DFT results

Formula  Case  Functional  Remark  Result
bare (-111) surface of the monoclinic polymorph of HfO₂  ordered monolayer of the thiol C6HF5S (R-SH → RS* + H*, R = pentafluorophenyl, H* on a surface anion), areal density 3.44 nm⁻², 3-molecule supercell  r²SCAN+rVV10 on rev-vdW-DF2 geometries  this kind of calculation missed its lab check; such changes were mostly too negative  change in work function after coating, taken as the vacuum-level step with band bending neglected 0.89 eV
unmodified copper (100)  ordered monolayer of the thiol C18H38S (R-SH → RS* + ½ H2, R = octadecyl), areal density 3.94 nm⁻², 1-molecule supercell  rev-vdW-DF2  this kind of calculation missed its lab check; without the metal adatoms that real thiolates bind; such changes were mostly too negative  ΔΦ -1.51 eV
Al₂O₃(0001) (α phase, clean surface)  ordered monolayer of the carboxylic acid C12H22O2 (R-COOH → RCOO* + H*, R = undec-10-enyl, H* on a surface anion), areal density 5.11 nm⁻², 1-molecule supercell  BEEF-vdW on rev-vdW-DF2 geometries  this kind of calculation missed its lab check; such changes were mostly too negative  change in work function after coating, taken as the vacuum-level step with band bending neglected 0.09 eV
unmodified molybdenum (110)  ordered monolayer of the thiol C11H24S (R-SH → RS* + ½ H2, R = undecyl), areal density 3.58 nm⁻², 1-molecule supercell  rev-vdW-DF2  this kind of calculation missed its lab check; such changes were mostly too negative  ΔΦ -1.52 eV
bare (001) surface of the monoclinic polymorph of WO₃  ordered monolayer of the thiol C11H22S (R-SH → RS* + H*, R = undec-10-enyl, H* on a surface anion), areal density 1.84 nm⁻², 1-molecule supercell  rev-vdW-DF2  this kind of calculation missed its lab check; such changes were mostly too negative; protons moved, so the layer isn't quite the equation's product  change in work function after coating, taken as the vacuum-level step with band bending neglected -1.16 eV
unmodified tantalum (110)  ordered monolayer of the thiol C8H18S (R-SH → RS* + ½ H2, R = octyl), areal density 3.72 nm⁻², 2-molecule supercell  rev-vdW-DF2  this kind of calculation missed its lab check; such changes were mostly too negative  ΔΦ -2.13 eV
bare Ag(111)  ordered monolayer of the thiol C11H24S (R-SH → RS* + ½ H2, R = undecyl), 5.56 molecules per nm², 2 per cell  BEEF-vdW on rev-vdW-DF2 geometries  this kind of calculation missed its lab check; without the metal adatoms that real thiolates bind; such changes were mostly too negative  ΔΦ -0.69 eV
unmodified ruthenium (0001)  ordered monolayer of the alcohol C4H10O (R-OH → RO* + ½ H2, R = butyl), areal density 5.29 nm⁻², 1-molecule supercell  rev-vdW-DF2  this kind of calculation missed its lab check; such changes were mostly too negative  ΔΦ -2.23 eV
bare (101)-oriented anatase TiO₂ substrate  ordered monolayer of the phosphonic acid C10H6F17O3P (R-PO(OH)2 → RPO3H* + H*, R = 1H,1H,2H,2H-perfluorodecyl, H* on a surface anion), areal density 2.07 nm⁻², 2-molecule supercell  BEEF-vdW on rev-vdW-DF2 geometries  this kind of calculation missed its lab check; such changes were mostly too negative  change in work function after coating, taken as the vacuum-level step with band bending neglected 0.08 eV
clean TiN(100) surface  ordered monolayer of the phosphonic acid C18H39O3P (R-PO(OH)2 → RPO3* + H2, R = octadecyl), areal density 3.2 nm⁻², 2-molecule supercell  BEEF-vdW on rev-vdW-DF2 geometries  this kind of calculation missed its lab check; such changes were mostly too negative  ΔΦ 0.88 eV
unmodified tungsten (110)  ordered monolayer of the amine C10H6F17N (R-NH2 → RNH2*, R = 1H,1H,2H,2H-perfluorodecyl), areal density 2.36 nm⁻², 1-molecule supercell  r²SCAN+rVV10 on rev-vdW-DF2 geometries  this kind of calculation missed its lab check; such changes were mostly too negative  ΔΦ -1.39 eV
(101)-oriented α-cristobalite SiO₂ with 4.9 × 10¹⁴ single ≡Si-OH groups per cm²  ordered monolayer of the silanetriol C12H25F3O3Si (O-H* + R-Si(OH)3 → O-Si(OH)2R* + H2O, R = 12,12,12-trifluorododecyl), areal density 2.45 nm⁻², 1-molecule supercell  optB88-vdW on rev-vdW-DF2 geometries  this kind of calculation missed its lab check; such changes were mostly too negative; the silanes aren't cross-linked  change in work function after coating, taken as the vacuum-level step with band bending neglected 0.36 eV
H–Si(111) (one H on each surface Si)  ordered monolayer of the alkyne C10H18 (Si-H* + R-C≡CH → Si-CH=CHR*, R = octyl), areal density 5.21 nm⁻², 2-molecule supercell  r²SCAN+rVV10 on rev-vdW-DF2 geometries  this kind of calculation missed its lab check; such changes were mostly too negative  change in work function after coating, taken as the vacuum-level step with band bending neglected -1.17 eV
unmodified gold (111)  ordered monolayer of the alkyne C20H38 (R-C≡CH → RCC* + ½ H2, R = octadecyl), areal density 4.58 nm⁻², 1-molecule supercell  optB88-vdW on rev-vdW-DF2 geometries  this kind of calculation missed its lab check; such changes were mostly too negative; noisy by about 0.05 eV; without the herringbone reconstruction  ΔΦ -2.15 eV
unmodified cobalt (0001)  ordered monolayer of the phosphonic acid C8H19O3P (R-PO(OH)2 → RPO3H* + ½ H2, R = octyl), areal density 3.17 nm⁻², 1-molecule supercell  optB88-vdW on rev-vdW-DF2 geometries  this kind of calculation missed its lab check; such changes were mostly too negative; noisy by about 0.05 eV  ΔΦ -1.04 eV
4H-SiC(0001), with one OH on each top Si atom  ordered monolayer of the silanetriol C8H20O3Si (O-H* + R-Si(OH)3 → O-Si(OH)2R* + H2O, R = octyl), areal density 4.88 nm⁻², 2-molecule supercell  r²SCAN+rVV10 on rev-vdW-DF2 geometries  this kind of calculation missed its lab check; on the hexagonally stacked one of this polytype's two terraces; such changes were mostly too negative; the silanes aren't cross-linked  change in work function after coating, taken as the vacuum-level step with band bending neglected 0.35 eV